Calculated properties

Crystal, Symmetry, Functional, Result
PdPtFeTe6, P312, MACE-MPA-0 (machine-learned potential), shear modulus (Hill average) 17.41 GPa; Young's modulus (Hill average) 46.00 GPa; elastic constant C11 100.7 GPa; elastic constant C12 45.12 GPa; elastic constant C13 27.05 GPa; elastic constant C33 39.31 GPa
Sr4InSi3, Pmm2, MACE-MPA-0 (machine-learned potential), shear modulus (Hill average) 24.57 GPa; Young's modulus (Hill average) 61.34 GPa; Poisson's ratio (Hill average) 0.248; longitudinal speed of sound in a polycrystal 4.376 km/s; transverse speed of sound in a polycrystal 2.532 km/s; elastic Debye temperature 270.0 K
BaCaPt, P4/nmm, SOGGA, shear modulus (Hill average) 14.21 GPa; Young's modulus (Hill average) 37.91 GPa; elastic constant C11 57.21 GPa; elastic constant C12 22.56 GPa; elastic constant C13 32.20 GPa; elastic constant C33 54.45 GPa
Tm2PdPtBi2, P-4m2, PET-OMat-S (machine-learned potential), shear modulus (Hill average) 41.38 GPa; Young's modulus (Hill average) 106.7 GPa; elastic constant C11 142.1 GPa; elastic constant C12 51.64 GPa; elastic constant C13 60.60 GPa; elastic constant C33 131.9 GPa
Ca3NiO4, R-3c, MACE-MPA-0 (machine-learned potential), shear modulus (Hill average) 50.75 GPa; Young's modulus (Hill average) 129.3 GPa; elastic constant C11 181.2 GPa; elastic constant C12 79.00 GPa; elastic constant C13 54.21 GPa; elastic constant C33 135.3 GPa
Zr3CP, Cmcm, PET-OMAD-S (machine-learned potential), shear modulus (Hill average) 94.41 GPa; Young's modulus (Hill average) 235.0 GPa; Poisson's ratio (Hill average) 0.245; longitudinal speed of sound in a polycrystal 6.552 km/s; transverse speed of sound in a polycrystal 3.809 km/s; elastic Debye temperature 497.6 K
GaBAl3O8, Cm, MACE-MPA-0 (machine-learned potential), shear modulus (Hill average) 56.60 GPa; Young's modulus (Hill average) 145.1 GPa; Poisson's ratio (Hill average) 0.282; longitudinal speed of sound in a polycrystal 7.096 km/s; transverse speed of sound in a polycrystal 3.912 km/s; elastic Debye temperature 602.5 K
Zr4NbCN4, R3m, MACE-MPA-0 (machine-learned potential), shear modulus (Hill average) 133.4 GPa; Young's modulus (Hill average) 343.0 GPa; elastic constant C11 439.8 GPa; elastic constant C12 175.4 GPa; elastic constant C13 189.5 GPa; elastic constant C33 408.8 GPa